Computed values

W3Si2O13 (P1) was studied in r2SCAN+U, where its volume equals 14.4 Å3/atom.